Relaxed structures from a DFT study of interstitial C near the interface of nitrided SiO2 on the polar faces of 4H-SiC

They can include metastable forms and reference structures, such as a clean host or a free molecule. Learned potentials proposed many of the starting structures, and made any amorphous part.

A periodic cell (C84H3N13O62Si122, charge +2), relaxed in r2SCAN:
284
Lattice="11.0972 0 0 -0.4268 11.089 0 -0.4669 -0.38 26.8402" pbc="T T T"
C 7.956 0.691 0.492
C 1.986 2.053 0.69
C 6.321 6.509 0.737
C 3.261 7.282 0.676
C 0.184 7.941 0.668
N 4.936 1.36 0.839
C 10.103 2.934 0.76
N 5.381 9.561 0.849
N 7.061 3.603 0.924
C 1.192 5.052 0.852
N 8.351 8.778 0.877
N 2.413 10.237 0.92
N 10.516 10.959 0.872
N 4.166 4.277 0.962
N 9.226 5.821 0.992
Si 9.706 1.121 1.23
Si 6.608 1.885 1.219
Si 7.079 10.001 1.214
Si 1.549 0.317 1.325
Si 3.711 2.58 1.313
Si 5.005 7.844 1.251
Si 1.966 8.54 1.309
Si 10.023 9.277 1.271
Si 4.097 10.744 1.309
Si 0.734 3.325 1.395
Si 8.748 4.139 1.355
Si 5.814 4.775 1.404
Si 2.921 5.512 1.406
Si -0.177 6.246 1.442
Si 8.024 7.072 1.386
C 6.609 1.825 3.098
C 1.548 0.369 3.228
C 9.66 1.12 3.17
C 3.676 2.58 3.227
C 4.979 7.766 3.182
C 1.97 8.489 3.214
C 10.106 9.237 3.2
C 7.112 10.022 3.17
C 4.105 10.72 3.212
C 0.719 3.329 3.28
C 8.802 4.077 3.262
C 5.84 4.819 3.287
C 2.866 5.558 3.283
C -0.141 6.282 3.302
C 7.966 7.048 3.272
Si 8.307 2.32 3.558
Si 6.233 0.117 3.813
Si 5.381 3.082 3.836
Si 6.683 8.29 3.843
Si 3.689 8.993 3.837
Si 8.82 10.48 3.824
Si 3.261 0.859 3.86
Si 0.285 1.6 3.854
Si 2.433 3.827 3.889
Si 10.531 4.559 3.894
Si 7.54 5.322 3.903
Si 4.569 6.059 3.888
Si 1.577 6.782 3.89
Si 9.676 7.536 3.89
Si 0.706 9.731 3.857
C 7.99 2.205 5.404
C 6.242 0.096 5.743
C 3.298 0.867 5.768
C 0.358 1.606 5.763
C 5.39 3.104 5.752
C 2.445 3.842 5.781
C 10.6 4.614 5.788
C 7.571 5.324 5.805
C 4.591 6.061 5.782
C 1.605 6.798 5.787
C 9.689 7.542 5.787
C 6.696 8.291 5.761
C 3.707 8.989 5.755
C 0.729 9.732 5.766
C 8.843 10.497 5.758
C 8.926 2.52 6.186
Si 1.623 0.345 6.402
Si 3.688 2.6 6.407
Si 0.76 3.349 6.418
Si 5.852 4.827 6.426
Si 2.887 5.568 6.414
Si -0.092 6.354 6.418
Si 7.977 7.08 6.425
Si 4.997 7.782 6.415
Si 2.014 8.512 6.424
Si 10.132 9.244 6.42
Si 7.128 9.998 6.412
Si 4.11 10.695 6.409
Si 9.922 0.957 6.536
Si 6.451 1.78 6.451
Si 8.952 4.356 6.555
C 1.598 0.363 8.283
C 6.72 1.868 8.286
C 3.738 2.605 8.283
C 0.744 3.342 8.289
C 5.854 4.825 8.306
C 2.886 5.565 8.29
C -0.121 6.321 8.294
C 7.989 7.058 8.317
C 5 7.781 8.305
C 2.017 8.515 8.32
C 10.131 9.262 8.314
C 7.133 10.001 8.298
C 4.148 10.728 8.303
C 9.727 1.087 8.351
C 8.85 4.135 8.361
Si 2.043 2.079 8.905
Si 10.123 2.851 8.915
Si 1.177 5.105 8.907
Si 7.993 0.619 8.954
Si 4.99 1.365 8.959
Si 7.129 3.613 8.955
Si 4.148 4.332 8.958
Si 9.288 5.86 8.998
Si 6.278 6.556 8.957
Si 3.298 7.282 8.967
Si 0.311 8.028 8.974
Si 8.421 8.783 8.959
Si 5.426 9.494 8.957
Si 2.444 10.233 8.972
Si -0.502 10.957 8.997
C 10.1 2.844 10.744
C 7.997 0.642 10.837
C 5.004 1.372 10.838
C 2.054 2.073 10.759
C 7.148 3.602 10.836
C 1.175 5.113 10.762
C 6.285 6.551 10.845
C 8.425 8.79 10.845
C 5.425 9.49 10.85
C -0.089 -0.098 10.874
C 4.156 4.333 10.859
C 9.285 5.821 10.871
C 3.29 7.276 10.868
C 0.292 8.024 10.873
C 2.437 10.235 10.874
Si 0.749 3.343 11.183
Si 1.609 0.4 11.538
Si 9.722 1.149 11.467
Si 6.71 1.88 11.464
Si 3.714 2.608 11.483
Si 8.876 4.074 11.47
Si 5.873 4.829 11.498
Si 2.856 5.547 11.51
Si -0.103 6.286 11.526
Si 7.994 7.062 11.469
Si 4.995 7.757 11.512
Si 1.998 8.501 11.51
Si 10.13 9.28 11.511
Si 7.127 10.006 11.477
Si 4.153 10.73 11.483
C 0.747 3.336 12.901
C 6.695 1.891 13.322
C 8.004 7.068 13.322
C 9.736 1.177 13.354
C 3.7 2.617 13.382
C 8.911 4.058 13.377
C 5.914 4.838 13.402
C 2.836 5.51 13.439
C 4.978 7.731 13.425
C 1.979 8.492 13.385
C 10.122 9.317 13.406
C 7.12 10.017 13.355
C 4.149 10.72 13.364
C 1.606 0.422 13.512
C -0.115 6.26 13.464
Si 0.371 1.845 13.927
Si 2.227 3.743 13.916
Si -0.361 4.39 13.934
Si 7.67 5.339 13.949
Si 3.694 8.991 13.95
Si 6.266 0.168 13.97
Si 3.347 0.895 14.03
Si 8.416 2.365 13.95
Si 5.433 3.135 14.011
Si 9.685 7.59 13.986
Si 6.706 8.274 13.997
Si 8.813 10.559 13.971
Si 4.562 5.971 14.073
Si 1.581 6.741 14.109
Si 0.73 9.748 14.098
C 0.749 3.303 15.222
H 6.711 8.272 15.476
O 3.651 0.977 15.649
O 8.4 2.198 15.584
O 7.96 5.461 15.557
O 3.496 8.955 15.569
O 8.562 10.746 15.598
N 6.311 0.419 15.706
O 4.563 5.69 15.706
N 9.507 7.786 15.688
N 5.386 3.113 15.763
N 0.746 9.434 15.837
N 1.65 6.805 15.876
Si 7.933 0.761 16.221
Si 5.069 1.475 16.319
H 0.735 3.276 16.31
Si 2.148 8.447 16.322
Si 8.998 6.326 16.456
O 10.375 5.452 16.694
Si -0.617 8.785 16.722
Si 5.019 4.505 16.75
Si 0.625 6.261 17.193
O 6.138 5.173 17.721
O 0.042 7.69 17.735
O 7.923 0.876 17.795
O 3.912 3.941 17.83
O 8.24 6.771 17.777
O 2.609 8.424 17.842
O 9.752 9.697 17.836
O 4.919 1.535 17.931
Si 6.882 6.351 18.539
O 1.17 5.655 18.612
O 5.962 7.677 18.683
O 0.301 0.646 18.826
Si 4 2.609 18.768
O 2.527 1.994 18.986
Si 10.018 10.478 19.225
Si 7.628 0.39 19.301
O 6.043 10.338 19.339
Si 2.483 8.854 19.383
O 2.093 10.422 19.39
Si 1.736 0.739 19.58
Si 5.547 8.832 19.745
O 9.02 -0.218 19.811
O 7.436 5.809 19.948
Si 0.691 6.374 20.031
O 3.961 8.772 20.016
O 10.15 6.217 20.122
O 1.444 7.831 20.106
O 7.405 1.741 20.155
O 4.637 2.856 20.222
O -0.369 9.793 20.55
Si 8.811 5.526 20.757
O 8.931 3.9 20.884
O 6.248 8.424 21.138
O 1.419 0.853 21.181
Si 7.925 2.714 21.354
O 1.203 5.635 21.387
Si 5.129 2.627 21.739
Si 0.214 10.652 21.819
O 6.555 3.375 21.939
O 5.405 1.068 22.121
O 8.576 6.157 22.22
O 7.57 10.433 22.152
O 8.671 1.833 22.5
Si 6.594 9.2 22.493
O 10.527 0.009 22.768
O 3.986 3.122 22.759
O 1.261 9.877 22.79
Si 8.977 0.316 22.974
Si 1.299 5.776 22.984
O 5.281 9.796 23.221
O 2.359 6.914 23.433
Si 5.254 0.227 23.491
Si 7.718 6.625 23.48
O 7.323 8.178 23.469
O 1.824 4.373 23.566
O 6.384 5.717 23.653
O -0.094 6.135 23.719
O 3.702 0.221 23.867
Si 3.183 3.662 24.036
Si 2.026 10.342 24.143
O 8.634 0.004 24.551
O 6.125 0.859 24.736
O 4.582 7.317 24.739
O 4.195 4.676 24.796
Si 5.291 5.859 24.819
O 8.62 6.533 24.805
Si 2.982 7.52 24.782
O 2.56 9.053 24.941
O 1.491 0.118 25.116
O 2.642 2.533 25.073
Si 10.114 6.054 25.06
O -0.072 2.152 25.172
O 8.245 2.369 25.322
Si 7.588 0.857 25.445
O 9.971 4.472 25.449
Si 1.406 1.645 25.639
Si 9.717 2.91 25.765
O 2.492 6.691 26.109
O -0.304 7.139 26.108
O 6.14 5.846 26.2
H 0.771 4.68 26.602

A periodic cell (C84H3N13O62Si122, charge +2), relaxed in r2SCAN:
284
Lattice="11.0972 0 0 -0.4268 11.089 0 -0.4669 -0.38 26.8402" pbc="T T T"
C 7.987 0.716 0.524
C 2.023 2.07 0.69
C 6.346 6.531 0.726
C 3.286 7.301 0.672
C 0.211 7.962 0.663
C 10.132 2.952 0.77
C 1.217 5.07 0.847
N 5.408 9.583 0.848
N 5.007 1.392 0.906
N 8.377 8.803 0.87
N 2.453 10.264 0.928
N 10.548 10.981 0.875
N 7.095 3.622 0.952
N 4.193 4.298 0.952
N 9.253 5.843 0.986
Si 5.029 7.867 1.243
Si 7.107 10.023 1.218
Si 1.578 0.338 1.33
Si 9.735 1.146 1.265
Si 6.683 1.916 1.31
Si 3.749 2.602 1.317
Si 1.996 8.564 1.305
Si 10.051 9.301 1.265
Si 4.139 10.771 1.327
Si 0.765 3.343 1.396
Si 8.783 4.154 1.386
Si 5.842 4.798 1.392
Si 2.944 5.529 1.399
Si -0.154 6.265 1.437
Si 8.052 7.093 1.373
C 1.579 0.389 3.233
C 9.695 1.139 3.18
C 6.712 1.876 3.229
C 3.701 2.603 3.224
C 4.995 7.79 3.175
C 1.995 8.511 3.213
C 10.128 9.252 3.193
C 7.133 10.04 3.165
C 4.142 10.747 3.228
C 0.746 3.345 3.275
C 8.839 4.112 3.264
C 5.857 4.855 3.268
C 2.883 5.575 3.277
C -0.115 6.304 3.297
C 7.983 7.073 3.26
Si 6.275 0.139 3.828
Si 8.441 2.375 3.806
Si 5.401 3.127 3.816
Si 6.7 8.309 3.832
Si 3.71 9.018 3.836
Si 8.842 10.496 3.815
Si 3.285 0.881 3.86
Si 0.305 1.615 3.86
Si 2.451 3.842 3.888
Si 10.557 4.579 3.89
Si 7.56 5.346 3.884
Si 4.58 6.085 3.873
Si 1.595 6.8 3.883
Si 9.694 7.552 3.881
Si 0.724 9.749 3.851
C 8.468 2.383 5.712
C 5.395 3.148 5.716
C 8.84 10.489 5.739
C 6.28 0.161 5.767
C 3.289 0.884 5.771
C 0.3 1.614 5.769
C 2.449 3.841 5.787
C 10.564 4.588 5.779
C 7.56 5.338 5.78
C 4.576 6.088 5.771
C 1.595 6.801 5.783
C 9.692 7.547 5.779
C 6.695 8.298 5.757
C 3.715 9.022 5.758
C 0.729 9.744 5.761
Si 6.724 1.934 6.062
Si 1.579 0.374 6.381
Si 9.696 1.107 6.369
Si 3.718 2.602 6.386
Si 0.736 3.343 6.39
Si 8.858 4.121 6.365
Si 5.847 4.867 6.379
Si 2.877 5.572 6.399
Si -0.117 6.32 6.39
Si 7.985 7.064 6.396
Si 4.993 7.803 6.397
Si 2.01 8.52 6.402
Si 10.124 9.263 6.395
Si 7.141 10.006 6.382
Si 4.129 10.743 6.388
C 6.827 2.358 7.904
C 1.583 0.366 8.273
C 9.673 1.103 8.273
C 3.743 2.595 8.288
C 0.73 3.337 8.28
C 8.885 4.132 8.258
C 5.823 4.886 8.288
C 2.881 5.555 8.287
C -0.114 6.319 8.275
C 7.987 7.033 8.302
C 4.981 7.789 8.3
C 2 8.496 8.31
C 10.123 9.26 8.302
C 7.132 9.931 8.294
C 4.098 10.678 8.302
C 6.578 1.369 8.653
Si -0.101 -0.113 8.941
Si 2.011 2.085 8.891
Si 10.099 2.839 8.882
Si 1.168 5.096 8.893
Si 9.309 5.841 8.938
Si 6.263 6.598 8.949
Si 8.436 8.729 8.946
Si 7.204 3.879 8.965
Si 4.14 4.332 8.963
Si 3.283 7.272 8.96
Si 0.297 8.021 8.956
Si 5.407 9.476 8.964
Si 2.388 10.199 8.962
Si 8.14 0.411 9.065
Si 4.749 1.248 9.072
C 10.085 2.832 10.727
C -0.104 -0.099 10.847
C 2.042 2.069 10.754
C 7.14 3.603 10.808
C 1.165 5.106 10.754
C 9.277 5.801 10.837
C 6.275 6.549 10.841
C 8.417 8.771 10.84
C 8.016 0.606 10.898
C 4.956 1.355 10.902
C 4.146 4.326 10.866
C 3.279 7.269 10.866
C 0.279 8.016 10.863
C 5.413 9.485 10.861
C 2.419 10.221 10.873
Si 0.733 3.34 11.173
Si 1.592 0.392 11.527
Si 9.742 1.147 11.487
Si 6.699 1.87 11.457
Si 3.678 2.618 11.513
Si 8.88 4.067 11.462
Si 5.856 4.83 11.501
Si 2.84 5.543 11.508
Si -0.116 6.277 11.509
Si 7.992 7.043 11.458
Si 4.98 7.746 11.517
Si 1.981 8.487 11.508
Si 10.123 9.276 11.498
Si 7.118 9.965 11.508
Si 4.126 10.696 11.515
C 0.735 3.328 12.896
C 6.686 1.886 13.314
C 7.998 7.055 13.314
C 9.735 1.171 13.365
C 3.683 2.615 13.402
C 8.9 4.049 13.367
C 5.906 4.83 13.4
C 2.823 5.504 13.438
C 4.968 7.72 13.429
C 1.968 8.483 13.384
C 10.114 9.312 13.399
C 7.11 9.998 13.376
C 4.135 10.705 13.384
C 1.594 0.416 13.509
C -0.127 6.252 13.454
Si 0.366 1.841 13.931
Si 8.409 2.359 13.949
Si 2.209 3.743 13.921
Si -0.372 4.386 13.927
Si 7.663 5.331 13.946
Si 6.256 0.157 13.976
Si 3.332 0.887 14.041
Si 5.423 3.131 14.017
Si 9.678 7.583 13.981
Si 6.697 8.251 14.006
Si 3.68 8.974 13.96
Si 8.809 10.549 13.978
Si 4.549 5.961 14.075
Si 1.567 6.734 14.109
Si 0.72 9.739 14.097
C 0.736 3.304 15.22
H 6.703 8.234 15.485
O 8.388 2.195 15.581
O 7.956 5.452 15.552
O 3.486 8.939 15.575
O 8.556 10.744 15.604
N 6.305 0.418 15.706
O 3.641 0.972 15.656
O 4.553 5.678 15.705
N 9.498 7.782 15.682
N 5.384 3.108 15.766
N 0.737 9.427 15.834
N 1.637 6.796 15.875
Si 7.926 0.76 16.227
Si 5.061 1.471 16.325
H 0.72 3.28 16.308
Si 2.134 8.437 16.328
Si 8.988 6.323 16.455
O 10.364 5.447 16.695
Si -0.627 8.781 16.722
Si 5.016 4.502 16.758
Si 0.615 6.253 17.197
O 6.131 5.18 17.721
O 0.032 7.685 17.731
O 7.912 0.878 17.798
O 3.911 3.934 17.835
O 8.227 6.777 17.769
O 2.598 8.418 17.846
O 9.751 9.696 17.838
O 4.914 1.528 17.934
Si 6.876 6.356 18.546
O 1.167 5.653 18.612
O 5.958 7.681 18.697
O 0.291 0.648 18.827
Si 3.997 2.602 18.777
O 2.521 1.993 18.984
Si 10.014 10.476 19.231
Si 7.622 0.39 19.309
O 6.031 10.344 19.341
Si 2.475 8.856 19.387
O 2.084 10.423 19.384
Si 1.727 0.74 19.583
O 9.01 -0.232 19.807
Si 5.541 8.839 19.758
O 7.439 5.809 19.948
Si 0.69 6.371 20.035
O 3.953 8.774 20.018
O 10.15 6.216 20.113
O 1.434 7.832 20.105
O 7.413 1.744 20.158
O 4.64 2.841 20.226
O -0.372 9.799 20.558
Si 8.814 5.527 20.759
O 8.937 3.901 20.881
O 1.414 0.859 21.181
O 6.241 8.44 21.151
Si 7.93 2.718 21.359
O 1.204 5.636 21.387
Si 5.137 2.63 21.747
Si 0.211 10.66 21.829
O 6.559 3.388 21.931
O 5.428 1.078 22.141
O 8.586 6.165 22.218
O 7.579 10.442 22.16
O 8.673 1.842 22.507
Si 6.602 9.212 22.507
O 10.527 0.019 22.779
O 3.989 3.131 22.754
O 1.268 9.89 22.791
Si 8.977 0.327 22.994
Si 1.305 5.784 22.987
O 5.297 9.81 23.245
O 2.366 6.923 23.427
Si 5.27 0.241 23.515
Si 7.733 6.63 23.484
O 7.34 8.184 23.469
O 1.832 4.381 23.565
O 6.398 5.723 23.645
O -0.088 6.146 23.716
O 3.712 0.231 23.867
Si 3.192 3.671 24.035
Si 2.035 10.354 24.146
O 8.629 0.019 24.568
O 4.594 7.328 24.715
O 6.132 0.876 24.762
O 4.208 4.687 24.786
Si 5.303 5.87 24.809
O 8.635 6.539 24.806
Si 2.995 7.529 24.774
O 2.57 9.061 24.936
O 1.502 0.129 25.116
O 2.658 2.539 25.069
Si 10.13 6.065 25.067
O -0.056 2.163 25.179
O 8.262 2.386 25.334
O 9.993 4.482 25.449
Si 7.596 0.881 25.476
Si 1.422 1.656 25.644
Si 9.736 2.923 25.78
O 2.516 6.702 26.105
O -0.283 7.156 26.102
O 6.153 5.866 26.187
H 0.794 4.696 26.596

A periodic cell (C84H3N13O62Si122, charge +2), relaxed in r2SCAN:
284
Lattice="11.0972 0 0 -0.4268 11.089 0 -0.4669 -0.38 26.8402" pbc="T T T"
C 7.993 0.773 0.553
C 2.056 2.112 0.723
C 3.291 7.335 0.663
C 0.218 7.999 0.665
C 10.152 2.985 0.778
C 1.228 5.099 0.839
C 6.359 6.571 0.766
N 8.393 8.861 0.847
N 5.421 9.639 0.834
N 5.024 1.436 0.94
N 2.467 10.302 0.942
N 10.562 11.033 0.891
N 7.097 3.674 1.047
N 4.235 4.341 1.042
N 9.266 5.871 0.987
Si 5.034 7.929 1.211
Si 7.119 10.078 1.224
Si 9.744 1.191 1.296
Si 8.083 7.154 1.343
Si 2.003 8.602 1.31
Si 10.066 9.351 1.267
Si 4.151 10.812 1.345
Si 1.595 0.378 1.353
Si 6.688 1.952 1.372
Si 3.782 2.631 1.381
Si 0.784 3.375 1.412
Si 8.817 4.179 1.399
Si 2.941 5.57 1.395
Si -0.139 6.299 1.44
Si 5.863 4.84 1.466
C 5.003 7.867 3.125
C 1.593 0.425 3.247
C 9.697 1.18 3.21
C 8.02 7.149 3.213
C 2.001 8.542 3.217
C 10.145 9.298 3.188
C 7.144 10.084 3.164
C 4.154 10.791 3.241
C 6.715 1.908 3.285
C 3.743 2.638 3.3
C 0.772 3.371 3.288
C 8.886 4.107 3.264
C 2.853 5.601 3.259
C -0.111 6.329 3.3
C 5.885 4.92 3.531
Si 7.746 5.429 3.819
Si 4.477 6.234 3.799
Si 6.716 8.359 3.818
Si 3.708 9.076 3.843
Si 8.854 10.532 3.834
Si 6.287 0.17 3.881
Si 3.291 0.904 3.898
Si 0.313 1.642 3.883
Si 8.426 2.385 3.897
Si 2.466 3.863 3.92
Si 10.589 4.596 3.916
Si 1.583 6.837 3.898
Si 9.727 7.608 3.882
Si 0.734 9.786 3.864
Si 5.432 3.089 3.986
Si 5.981 5.33 5.556
C 7.765 5.469 5.673
C 4.475 6.292 5.658
C 6.71 8.309 5.737
C 8.847 10.508 5.745
C 6.282 0.123 5.78
C 3.275 0.878 5.79
C 0.307 1.631 5.777
C 8.4 2.375 5.792
C 2.478 3.852 5.806
C 10.567 4.586 5.798
C 1.592 6.81 5.79
C 9.737 7.599 5.77
C 3.698 9.075 5.754
C 0.737 9.762 5.763
C 5.417 3 6.017
Si 1.57 0.376 6.408
Si 9.701 1.127 6.402
Si 0.744 3.35 6.418
Si 8.854 4.1 6.406
Si 2.877 5.589 6.412
Si -0.118 6.328 6.408
Si 8.053 7.141 6.402
Si 4.983 7.9 6.4
Si 2.009 8.536 6.419
Si 10.141 9.297 6.412
Si 7.152 10.006 6.404
Si 4.134 10.754 6.425
Si 6.758 1.762 6.495
Si 3.643 2.544 6.492
C 5.699 4.19 6.836
C 5.801 4.614 8.225
C 1.573 0.342 8.284
C 9.69 1.091 8.278
C 3.691 2.545 8.337
C 0.733 3.326 8.292
C 8.806 4.077 8.273
C 2.9 5.542 8.286
C -0.132 6.299 8.28
C 7.986 7.02 8.276
C 4.99 7.757 8.274
C 2.007 8.498 8.313
C 10.117 9.248 8.302
C 7.135 9.965 8.294
C 4.138 10.703 8.314
C 6.721 1.788 8.351
Si 1.997 2.04 8.928
Si 10.091 2.824 8.877
Si 1.162 5.083 8.896
Si 9.27 5.787 8.935
Si 6.265 6.493 8.859
Si 8.413 8.748 8.945
Si -0.121 -0.126 8.951
Si 8.007 0.576 8.97
Si 4.989 1.319 8.978
Si 7.16 3.487 8.981
Si 4.078 4.246 8.995
Si 3.287 7.264 8.956
Si 0.291 8.01 8.957
Si 5.428 9.471 8.953
Si 2.425 10.215 8.968
C 10.081 2.815 10.721
C -0.114 -0.121 10.848
C 2.03 2.04 10.774
C 7.139 3.562 10.843
C 1.164 5.086 10.751
C 9.271 5.776 10.827
C 6.266 6.489 10.774
C 8.41 8.749 10.829
C 5.415 9.454 10.844
C 7.993 0.599 10.852
C 4.989 1.336 10.855
C 4.137 4.296 10.869
C 3.276 7.247 10.853
C 0.277 7.997 10.858
C 2.42 10.208 10.872
Si 0.725 3.316 11.175
Si 7.981 7.014 11.426
Si 1.582 0.366 11.531
Si 9.711 1.12 11.461
Si 6.698 1.834 11.471
Si 3.694 2.564 11.494
Si 8.87 4.044 11.459
Si 5.861 4.79 11.485
Si 2.837 5.523 11.506
Si -0.124 6.258 11.501
Si 4.986 7.715 11.479
Si 1.981 8.473 11.497
Si 10.114 9.255 11.489
Si 7.119 9.966 11.476
Si 4.137 10.692 11.484
C 0.727 3.311 12.895
C 9.725 1.15 13.35
C 6.683 1.859 13.327
C 7.988 7.031 13.289
C 3.684 2.586 13.389
C 8.898 4.029 13.368
C 5.9 4.807 13.388
C 2.821 5.482 13.432
C -0.134 6.232 13.447
C 4.969 7.692 13.396
C 1.965 8.46 13.372
C 10.108 9.29 13.39
C 7.108 9.981 13.355
C 4.136 10.684 13.366
C 1.589 0.392 13.508
Si 0.356 1.818 13.922
Si 8.405 2.337 13.946
Si 2.208 3.715 13.911
Si -0.378 4.365 13.926
Si 7.656 5.311 13.934
Si 3.682 8.951 13.934
Si 6.254 0.133 13.972
Si 3.333 0.86 14.03
Si 5.421 3.106 14.009
Si 9.668 7.563 13.966
Si 6.693 8.233 13.976
Si 8.802 10.53 13.964
Si 4.549 5.94 14.06
Si 1.561 6.712 14.097
Si 0.716 9.717 14.086
C 0.734 3.28 15.216
O 7.94 5.444 15.543
H 6.695 8.213 15.456
O 3.643 0.947 15.647
O 8.392 2.174 15.581
O 3.491 8.901 15.553
O 8.553 10.719 15.594
N 6.303 0.392 15.709
O 4.556 5.665 15.694
N 9.492 7.766 15.673
N 5.379 3.091 15.762
N 0.738 9.403 15.824
N 1.629 6.771 15.867
Si 7.927 0.737 16.218
Si 5.06 1.451 16.316
H 0.722 3.253 16.305
Si 2.136 8.411 16.308
Si 8.976 6.31 16.445
Si 5.013 4.489 16.747
O 10.348 5.43 16.694
Si -0.627 8.765 16.712
Si 0.603 6.234 17.186
O 6.119 5.173 17.724
O 0.023 7.665 17.724
O 7.922 0.861 17.793
O 3.907 3.924 17.829
O 8.216 6.768 17.763
O 2.599 8.398 17.829
O 9.772 9.688 17.838
O 4.906 1.513 17.927
Si 6.866 6.351 18.542
O 1.153 5.641 18.611
O 5.948 7.677 18.707
Si 3.986 2.588 18.761
O 0.256 0.66 18.856
O 2.506 1.986 18.967
Si 10.003 10.463 19.238
Si 7.615 0.373 19.296
O 6.007 10.346 19.332
O 2.052 10.415 19.346
Si 2.46 8.852 19.362
Si 1.712 0.738 19.572
Si 5.521 8.842 19.754
O 8.558 10.805 19.806
O 7.431 5.818 19.952
Si 0.681 6.373 20.025
O 3.933 8.782 20.012
O 10.142 6.218 20.128
O 1.419 7.836 20.091
O 7.416 1.723 20.158
O 4.621 2.817 20.22
O -0.381 9.805 20.58
Si 8.805 5.52 20.756
O 8.929 3.893 20.863
O 1.437 0.852 21.181
O 6.215 8.465 21.16
Si 7.921 2.714 21.346
O 1.208 5.653 21.387
Si 5.128 2.629 21.737
Si 0.213 10.673 21.838
O 6.549 3.39 21.909
O 5.425 1.084 22.158
O 8.574 6.125 22.234
O 7.593 10.44 22.191
O 8.656 1.855 22.517
Si 6.6 9.219 22.516
O 3.987 3.146 22.75
O 10.534 0.056 22.789
O 1.259 9.908 22.821
Si 8.98 0.346 23.008
Si 1.317 5.802 22.982
O 5.312 9.824 23.284
O 2.408 6.917 23.428
Si 5.277 0.256 23.537
Si 7.729 6.619 23.491
O 7.328 8.168 23.463
O 1.819 4.389 23.567
O 6.397 5.712 23.695
O -0.066 6.193 23.723
O 3.72 0.241 23.896
Si 3.183 3.68 24.027
Si 2.039 10.367 24.166
O 8.639 0.06 24.592
O 6.137 0.908 24.781
O 4.185 4.697 24.796
Si 5.297 5.857 24.849
O 8.638 6.55 24.815
O 4.61 7.329 24.798
Si 3.005 7.536 24.783
O 2.576 9.065 24.944
O 2.669 2.556 25.079
Si 10.142 6.093 25.065
O 1.52 0.142 25.157
O -0.036 2.179 25.208
O 8.267 2.431 25.359
O 10.02 4.507 25.445
Si 7.601 0.923 25.493
Si 1.444 1.675 25.669
Si 9.754 2.951 25.788
O 2.492 6.716 26.109
O -0.285 7.189 26.108
O 6.118 5.777 26.251
H 0.79 4.713 26.588
